Compound & Space group & System & Theory & Remark & Net moment [μB/atom] \\
\hline
trigonal BaMnP2S8(10-10) surface & #147 & 10.0 Å thick & HSEsol & - & 0.2 \\
Zr3TiVN5 & Imm2 & (010) surface, 8.9 Å film & DFT-HSE06 & not the ground state & 0.3 \\